Calculated properties

Within r2SCAN+U, scaled to measurement, ordered Sr₀.₅Ca₀.₅I₂ (P2/m, no. 10) is found to have a photoluminescence (PL) emission energy of divalent manganese from r2SCAN with a Hubbard U correction of 1.97 eV.

Mg₂Al₂S₅ (P3̄m1, no. 164) was studied in r2SCAN+U, scaled to measurement, where its photoluminescence (PL) emission energy of divalent manganese from r2SCAN with a Hubbard U correction equals 1.70 eV.